* HfTaMoRu (P4mm): DFT (PBEsol) bulk elastic modulus 223 GPa
* InPdSb (P3m1): SevenNet-l3i5 (machine-learned potential) (remark: doubtful: it relaxed to a cell whose proportions differ from the given one's by over 8%) bulk elastic modulus 77 GPa
* CoAuAgIn2 (P3m1): DFT (PBEsol) bulk elastic modulus 104 GPa
* Sc2LaNC2 (P-3m1): hybrid DFT (HSE06) bulk elastic modulus 139 GPa
* Re3Si4 (I4/mmm): PET-OMat-S (machine-learned potential) bulk elastic modulus 245 GPa
* PtIrW2 (Cmmm): PET-OMat-S (machine-learned potential) bulk elastic modulus 303 GPa
* Sn2Ge3C (Cm): DFT (PBEsol) bulk elastic modulus 75 GPa
* Hf2BC (Amm2): DFT (PBEsol) bulk elastic modulus 220 GPa